{"compound": "Nb1 Pd1 Pt1 Rh1", "space_group": "I-4m2, No. 119", "system": "neutral Nb-on-Pd antisite defect (NbPd), 32-atom host supercell", "method": "GGA-PBEsol", "density of electronic states g(E) within roughly 0.4 eV on either side of the Fermi level [states/eV per atom]": 0.637}
{"compound": "In1 Rh5 Ta4(110) slab", "space_group": "P4/mmm, No. 123", "system": "d_slab = 4.1 Å", "method": "HSE12s", "work function φ [eV]": 4.25}
{"compound": "La2 Ni1 Y1(001) slab", "space_group": "Pnma, No. 62", "system": "d_slab = 9.4 Å", "method": "HISS", "work function φ [eV]": 3.04}
{"compound": "ordered Hg0.5Zn0.5Se0.75Te0.25", "space_group": "P-4m2, No. 115", "system": "neutral F interstitial (F_i), pure-element reservoirs, 32-atom supercell", "method": "r2SCAN meta-GGA", "formation energy E_f [eV]": -1.87}
{"compound": "Mo1 Pt3 Ru3 Ta1", "space_group": "P-6m2, No. 187", "system": "substitutional Pd on the Pt site (PdPt), substituted fraction x = 1/9", "method": "GGA-PBEsol", "density of electronic states g(E) within roughly 0.4 eV on either side of the Fermi level [states/eV per atom]": 0.624}
{"compound": "Mg2ZnCdS4", "space_group": "Cm", "method": "GGA-PBEsol", "formation energy [eV/atom]": -1.06}
{"compound": "In1 Ir1 O4", "space_group": "P21/c, No. 14", "system": "neutral Li interstitial (Li_i), pure-element reservoirs, 24-atom supercell", "method": "r2SCAN meta-GGA", "formation energy E_f [eV]": -2.48}
{"compound": "Sb2 Se3", "space_group": "P21/c, No. 14", "system": "2D form, 1L", "method": "rVV10", "conduction-band effective mass [m_e]": 0.37}